DFT results

1. MgNiCuZn (F-43m): r²SCAN Re ε_r at 633 nm wavelength -5.0, dielectric loss factor ε″ at 633 nm wavelength 8.7
2. NiRuGe4 (I4/mcm): r²SCAN Re ε_r at 633 nm wavelength 4.3, dielectric loss factor ε″ at 633 nm wavelength 15
3. Zr6Si2P (P-62m): r²SCAN Re ε_r at 633 nm wavelength -6.0, dielectric loss factor ε″ at 633 nm wavelength 26
4. CaYIn2 (P4/mmm): r²SCAN Re ε_r at 633 nm wavelength -1.4, dielectric loss factor ε″ at 633 nm wavelength 27
5. La3CuN (Pnma): r²SCAN Re ε_r at 633 nm wavelength -6.2, dielectric loss factor ε″ at 633 nm wavelength 15
6. MgAg2Ga (P4/mmm): r²SCAN Re ε_r at 633 nm wavelength -21, dielectric loss factor ε″ at 633 nm wavelength 10
7. Mg8CuAu2 (Immm): r²SCAN Re ε_r at 633 nm wavelength -13, dielectric loss factor ε″ at 633 nm wavelength 27
8. Au7In2SnBi2 (C2/m): r²SCAN Re ε_r at 633 nm wavelength -20, dielectric loss factor ε″ at 633 nm wavelength 19
9. Ta3Al2 (P4132): r²SCAN Re ε_r at 633 nm wavelength 4.5, dielectric loss factor ε″ at 633 nm wavelength 30
10. Y5Se4S (I4/mmm): r²SCAN Re ε_r at 633 nm wavelength -6.1, dielectric loss factor ε″ at 633 nm wavelength 3.3
11. Rh3GeB (P4/mbm): r²SCAN Re ε_r at 633 nm wavelength 4.6, dielectric loss factor ε″ at 633 nm wavelength 24
12. TiRhIr4 (Cmmm): r²SCAN Re ε_r at 633 nm wavelength -6.2, dielectric loss factor ε″ at 633 nm wavelength 43
13. Sr4MgFe3O12 (Im-3m): r2SCAN+U Re ε_r at 633 nm wavelength 5.9, dielectric loss factor ε″ at 633 nm wavelength 3.0
14. SrRhCuIn (R3m): r²SCAN Re ε_r at 633 nm wavelength -4.2, dielectric loss factor ε″ at 633 nm wavelength 9.8
15. Nb2Se3 (P21/m): r²SCAN Re ε_r at 633 nm wavelength 11, dielectric loss factor ε″ at 633 nm wavelength 10
16. Y3BiP2 (P-3m1): r2SCAN+rVV10 Re ε_r at 633 nm wavelength 8.0, dielectric loss factor ε″ at 633 nm wavelength 13